## In3Ga2Al2P7 (R3m)
GFN1-xTB (tight binding) results
mean atomic volume: 23.5 Å³/atom

## ScAlGe (Cmcm)
hybrid DFT (HSE06) results
ΔEf: -0.65 eV/atom

## rhombohedral BaMoF₆ (R3̄m, rhombohedral)
DFT (r2SCAN) results
maximum atom-resolved spin moment: 1.291 μ_B

## monoclinic CH₂ClF (P2₁, monoclinic), at 2 GPa
HSE06+D3 results
computed smallest direct gap: 8.118 eV

## monoclinic Cs₄H₄TeS₃ (Cm, monoclinic)
hybrid DFT (HSE06) results
computed band gap Eg: 2.31 eV

## hexagonal W (P6/mmm, hexagonal)
DFT (LDA) results
electronic DOS in a window of about ±0.2 eV centered on the Fermi energy: 1.279 states/eV per atom
Fermi-surface average of vF: 3.784 10⁵ m/s

## Pb2ZnO2Cl2 (C2/m)
DFT (LDA) results
hole conductivity effective mass (directional harmonic mean): 0.944 mₑ

## Sn6PbSi3 (R3m)
PET-OMAD-S (machine-learned potential) results
mean atomic volume: 30.4 Å³/atom

## cubic PtCoZnGa (F4̄3m, cubic)
HSE03 results
remark: not the ground state
computed band gap Eg: 0.00 eV

## trigonal SrZn₂P₂ (P3̄m1, trigonal)
hybrid DFT (HSE06) results
remark: doubtful: it includes the strain energy of another functional's geometry
ΔEf: -0.79 eV/atom

## L12 Pd3Sn (Pm-3m), +2.4% biaxial strain in the (001) plane
PET-OMat-S (machine-learned potential) results
remark: without LO-TO splitting
highest optical phonon frequency at Γ: 187 cm⁻¹

## rhombohedral Pb₄SnTe₅ (R3̄m, rhombohedral)
rev-vdW-DF2 results
mean atomic volume: 35.3 Å³/atom

## cubic Ti₆PdSn (Pm3̄, cubic)
DFT (r2SCAN) results
calculated density: 6.298 g/cc
mean nearest-neighbour (NN) spacing: 2.574 Å
unit-cell parameter a: 5.131 Å
avg. NN distance at the Sn site (12 neighbors): 2.889 Å

## Ca2PtN2 (I4/mmm)
DFT (PBEsol) results
remark: without LO-TO splitting
highest optical phonon frequency at Γ: 754 cm⁻¹

## Ca4N2HI (R-3m)
hybrid DFT (HSE06) results
computed smallest direct gap: 3.285 eV
hole conductivity effective mass (directional harmonic mean): 0.562 mₑ
arithmetic mean of the Voigt and Reuss shear moduli: 37.21 GPa
Hill Young's modulus EH: 90.72 GPa
second-order elastic constant C11: 131.2 GPa
second-order elastic constant C12: 36.27 GPa

## In3GaN4 (P-43m)
PET-MAD-S 1.6+D3(BJ) (machine-learned potential) results
alloy formation enthalpy from the F4̄3m parent compounds GaN and InN: 30.72 meV/atom